InCaNaF6 (space group P3, No. 143) by PET-MAD-S 1.6 (machine-learned potential) → elastic constant C44 51.27 GPa, Poisson's ratio (Hill average) 0.286, longitudinal speed of sound in a polycrystal 5.809 km/s, transverse speed of sound in a polycrystal 3.182 km/s, elastic Debye temperature 467.8 K
Sn2GaAlSr2H2 (space group P3m1, No. 156) by MACE-MPA-0 (machine-learned potential) → elastic constant C44 30.92 GPa, Poisson's ratio (Hill average) 0.238, longitudinal speed of sound in a polycrystal 4.035 km/s, transverse speed of sound in a polycrystal 2.365 km/s, elastic Debye temperature 278.5 K
CdMo2C (space group R3m, No. 160) by PET-OMAD-S (machine-learned potential) → elastic constant C44 72.21 GPa, Poisson's ratio (Hill average) 0.288, longitudinal speed of sound in a polycrystal 5.261 km/s, transverse speed of sound in a polycrystal 2.872 km/s, elastic Debye temperature 393.9 K
NiLaGe (space group P63/mmc, No. 194) by PET-OMat-S (machine-learned potential) → elastic constant C44 29.33 GPa, Poisson's ratio (Hill average) 0.368, longitudinal speed of sound in a polycrystal 4.040 km/s, transverse speed of sound in a polycrystal 1.847 km/s, elastic Debye temperature 223.5 K
CaCu2AsSb (space group P3m1) by PET-OMat-S (machine-learned potential) → elastic constant C44 26.06 GPa, Poisson's ratio (Hill average) 0.352, longitudinal speed of sound in a polycrystal 3.762 km/s, transverse speed of sound in a polycrystal 1.796 km/s, elastic Debye temperature 216.0 K
Rb2Ge2PAs (space group P3m1, No. 156) by PET-MAD-S 1.6 (machine-learned potential) → elastic constant C44 26.88 GPa, Poisson's ratio (Hill average) 0.217, longitudinal speed of sound in a polycrystal 4.051 km/s, transverse speed of sound in a polycrystal 2.436 km/s, elastic Debye temperature 264.6 K
Al5Co4Pt (space group P4/m, No. 83) by PET-OMat-S (machine-learned potential) → elastic constant C44 122.5 GPa, Poisson's ratio (Hill average) 0.344, longitudinal speed of sound in a polycrystal 5.705 km/s, transverse speed of sound in a polycrystal 2.783 km/s, elastic Debye temperature 403.5 K
ZnCo4Zr2Y (space group R-3m, No. 166) by MACE-MPA-0 (machine-learned potential) (remark: doubtful: it relaxed to a cell whose proportions differ from the given one's by over 8%) → elastic constant C44 59.53 GPa, Poisson's ratio (Hill average) 0.337, longitudinal speed of sound in a polycrystal 4.844 km/s, transverse speed of sound in a polycrystal 2.404 km/s, elastic Debye temperature 318.5 K
In2Pt (space group I4/mcm, No. 140) by MACE-MPA-0 (machine-learned potential) → elastic constant C44 23.08 GPa, Poisson's ratio (Hill average) 0.337, longitudinal speed of sound in a polycrystal 3.400 km/s, transverse speed of sound in a polycrystal 1.686 km/s, elastic Debye temperature 204.2 K
Ti5Mn4Co (space group P4/mmm) by PET-OMat-S (machine-learned potential) → elastic constant C44 44.16 GPa, Poisson's ratio (Hill average) 0.337, longitudinal speed of sound in a polycrystal 6.067 km/s, transverse speed of sound in a polycrystal 3.007 km/s, elastic Debye temperature 424.8 K
AgCo2Ge4 (space group R-3m, No. 166) by PET-OMat-S (machine-learned potential) → elastic constant C44 38.10 GPa, Poisson's ratio (Hill average) 0.323, longitudinal speed of sound in a polycrystal 4.600 km/s, transverse speed of sound in a polycrystal 2.350 km/s, elastic Debye temperature 309.8 K
Sn4Pb2Se5Te (space group P3m1, No. 156) by PET-OMAD-S (machine-learned potential) → elastic constant C44 42.65 GPa, Poisson's ratio (Hill average) 0.286, longitudinal speed of sound in a polycrystal 3.298 km/s, transverse speed of sound in a polycrystal 1.806 km/s, elastic Debye temperature 198.0 K
Hf6Ta (space group I4/mmm, No. 139) by PBEsol → elastic constant C44 70.27 GPa, Poisson's ratio (Hill average) 0.350, longitudinal speed of sound in a polycrystal 3.450 km/s, transverse speed of sound in a polycrystal 1.657 km/s, elastic Debye temperature 200.9 K
Ca2Ni3 (space group P-3m1) by SevenNet-l3i5 (machine-learned potential) → elastic constant C44 8.30 GPa, Poisson's ratio (Hill average) 0.314
V2TiN (space group P4/nmm, No. 129) by PET-OMat-S (machine-learned potential) → elastic constant C44 52.96 GPa, Poisson's ratio (Hill average) 0.330, longitudinal speed of sound in a polycrystal 7.224 km/s, transverse speed of sound in a polycrystal 3.642 km/s, elastic Debye temperature 533.9 K
AlGa4PN6 (space group R3, No. 146) by PET-OMat-S+D3(BJ) (machine-learned potential) → elastic constant C44 27.90 GPa, Poisson's ratio (Hill average) 0.334
Ti3CoNi2Si3 (space group P3m1) by MACE-MPA-0 (machine-learned potential) → elastic constant C44 36.47 GPa, Poisson's ratio (Hill average) 0.375, longitudinal speed of sound in a polycrystal 5.915 km/s, transverse speed of sound in a polycrystal 2.643 km/s, elastic Debye temperature 362.6 K
Mn2MgC (space group R3m, No. 160) by SevenNet-0 (machine-learned potential) → elastic constant C44 50.09 GPa, Poisson's ratio (Hill average) 0.373, longitudinal speed of sound in a polycrystal 6.854 km/s, transverse speed of sound in a polycrystal 3.083 km/s, elastic Debye temperature 453.9 K
Cd4SSe3 (space group P3m1, No. 156) by Stillinger-Weber (force field) → elastic constant C44 31.03 GPa, Poisson's ratio (Hill average) 0.248, longitudinal speed of sound in a polycrystal 4.251 km/s, transverse speed of sound in a polycrystal 2.460 km/s, elastic Debye temperature 271.1 K
Ni2IrW (space group I4/mmm, No. 139) by PET-OMat-S (machine-learned potential) → elastic constant C44 155.8 GPa, Poisson's ratio (Hill average) 0.313, longitudinal speed of sound in a polycrystal 5.144 km/s, transverse speed of sound in a polycrystal 2.683 km/s, elastic Debye temperature 379.9 K
Pb2SnSi13 (space group P-42m, No. 111) by MACE-MPA-0 (machine-learned potential) → elastic constant C44 34.52 GPa, Poisson's ratio (Hill average) 0.309, longitudinal speed of sound in a polycrystal 5.212 km/s, transverse speed of sound in a polycrystal 2.738 km/s, elastic Debye temperature 318.1 K
Ga2InBAs4 (space group R3m, No. 160) by PET-OMat-S (machine-learned potential) → elastic constant C44 33.21 GPa, Poisson's ratio (Hill average) 0.269, Vickers hardness (empirical estimate) 5.237 GPa, longitudinal speed of sound in a polycrystal 4.610 km/s, transverse speed of sound in a polycrystal 2.591 km/s, elastic Debye temperature 303.2 K
FrCrTe2 (space group R-3m), on the lattice of FrCrSe2 by r²SCAN → elastic constant C44 51.17 GPa, largest spin moment on one atom 3.146 μB, Poisson's ratio (Hill average) 0.319, longitudinal speed of sound in a polycrystal 3.998 km/s, transverse speed of sound in a polycrystal 2.061 km/s, elastic Debye temperature 228.3 K
SnSb2O6 (space group P-31m, No. 162) by MACE-MPA-0 (machine-learned potential) → elastic constant C44 24.85 GPa, Poisson's ratio (Hill average) 0.329, longitudinal speed of sound in a polycrystal 4.996 km/s, transverse speed of sound in a polycrystal 2.522 km/s, elastic Debye temperature 342.5 K
Rb2SnBr2I2 (space group I4/mmm) by PET-OMAD-S (machine-learned potential) → elastic constant C44 1.85 GPa, Poisson's ratio (Hill average) 0.335, longitudinal speed of sound in a polycrystal 2.267 km/s, transverse speed of sound in a polycrystal 1.130 km/s, elastic Debye temperature 108.0 K
Pb3H4Br2 (space group P-3m1, No. 164) by PBEsol → elastic constant C44 3.53 GPa
Pd2Ir (space group I4/mmm, No. 139), with the lattice vectors of CoPd2 by PET-OMat-S (machine-learned potential) → elastic constant C44 157.4 GPa, Poisson's ratio (Hill average) 0.342, longitudinal speed of sound in a polycrystal 5.250 km/s, transverse speed of sound in a polycrystal 2.571 km/s, elastic Debye temperature 356.9 K
ZnCuCoTi (space group F-43m, No. 216) by HSE06 → elastic constant C44 118.5 GPa, largest spin moment on one atom 1.899 μB, Poisson's ratio (Hill average) 0.265, longitudinal speed of sound in a polycrystal 5.633 km/s, transverse speed of sound in a polycrystal 3.187 km/s, elastic Debye temperature 445.2 K
MoTaSi (space group P-62m, No. 189) by PET-OMat-S (machine-learned potential) → elastic constant C44 140.2 GPa, Poisson's ratio (Hill average) 0.266, longitudinal speed of sound in a polycrystal 5.878 km/s, transverse speed of sound in a polycrystal 3.321 km/s, elastic Debye temperature 441.7 K
Al2CoTi2 (space group R3m, No. 160) by EAM (force field) → elastic constant C44 26.44 GPa, Poisson's ratio (Hill average) 0.337, longitudinal speed of sound in a polycrystal 5.575 km/s, transverse speed of sound in a polycrystal 2.765 km/s, elastic Debye temperature 366.2 K
B7N2P3As2 (space group R3m, No. 160) by PET-OMAD-S (machine-learned potential) → elastic constant C44 126.7 GPa, Poisson's ratio (Hill average) 0.236, Vickers hardness (empirical estimate) 16.97 GPa, longitudinal speed of sound in a polycrystal 9.142 km/s, transverse speed of sound in a polycrystal 5.370 km/s, elastic Debye temperature 808.1 K
GaHg2AuTe4 (space group I-4, No. 82) by r²SCAN → elastic constant C44 23.75 GPa, Poisson's ratio (Hill average) 0.340, longitudinal speed of sound in a polycrystal 3.020 km/s, transverse speed of sound in a polycrystal 1.488 km/s, elastic Debye temperature 155.5 K